## B2 TiAu (space group Pm-3m)
PBE results
DOS near E$_F$ (about ±0.2 eV): 1.815 states/eV per atom
⟨v$_F$⟩: 2.540 10⁵ m/s

## NRe$_3$ (space group P-6m2)
PBE results
DOS near E$_F$ (about ±0.2 eV): 0.441 states/eV per atom
⟨v$_F$⟩: 6.033 10⁵ m/s